compound  symmetry  functional  remark  result
Hf4RhPd  Cmmm  DFT-r2SCAN  -  principal EFG component V_zz at the Rh site -3.45 ×10²¹ V/m²; η_Q(Rh) 0.02; principal EFG component V_zz at the Pd site -5.67 ×10²¹ V/m²; η_Q(Pd) 0.00; unsigned quadrupole coupling constant (QCC) of Pd 90.5 MHz; highest NQR transition frequency for Pd 27.1 MHz
Ba1 Co1 Ga2  Cmcm  DFT-r2SCAN  -  logarithmic derivative of the magnetic moment with respect to volume 0.86; bulk modulus under hydrostatic loading 46.1 GPa
Cl5 W1  C2/m  r2SCAN+U+rVV10  -  W-projected spin moment magnitude from a calculation with spin-orbit coupling 0.59 μ_B; total spin magnetic moment with spin-orbit coupling 0.96 μB per formula unit
BaCu2Si2  I4/mmm  DFT-r2SCAN  -  ⟨q_Bader⟩(Ba) 1.20 e; ⟨q_Bader⟩(Cu) -0.17 e; ⟨q_Bader⟩(Si) -0.42 e
K1 Nd1 O3 Pd1  C2/m  DFT-r2SCAN  4f levels left out  linear pressure coefficient of E_g 5.4 meV/GPa; calculated ∂E_g/∂(ln V) -0.38 eV; calculated dE_g^dir/d ln V -0.81 eV; bulk modulus under hydrostatic loading 70.6 GPa
Au3 Cu4 Ni1  I4/mmm  DFT-r2SCAN  -  enthalpy of formation -0.01 eV/atom
Mg3 Ni1 Pt2  Cmmm  DFT-r2SCAN  -  imaginary dielectric function ε_2 (interband only) at 0.5 eV 22; imaginary dielectric function ε_2 (interband only) at 0.75 eV 26; imaginary dielectric function ε_2 (interband only) at 1 eV 26; imaginary dielectric function ε_2 (interband only) at 1.25 eV 24; imaginary dielectric function ε_2 (interband only) at 1.5 eV 23; imaginary dielectric function ε_2 (interband only) at 2 eV 17
C10H20MnO12  P-1  r2SCAN+U+rVV10  -  elastic constant C24 -2.2 GPa; elastic constant C25 5.1 GPa; elastic constant C26 -8.5 GPa; elastic constant C34 -5.9 GPa; elastic constant C35 13.5 GPa; elastic constant C36 -11.5 GPa
B11 Ba4 F1 O20  Cmc2_1  DFT-r2SCAN  -  CBM effective mass 0.71 m₀
Rh6 Sb4 Sr1  P-6m2  DFT-r2SCAN  -  imaginary dielectric function ε_2 (interband only) at 3 eV 12; imaginary dielectric function ε_2 (interband only) at 5 eV 7.3
Ba1 Cu2 S2  I4/mmm  DFT-r2SCAN  -  CBM effective mass 0.33 m₀
Br4 F2 In2 Np1  C2/m  DFT-HSE06  -  calculated band gap 2.36 eV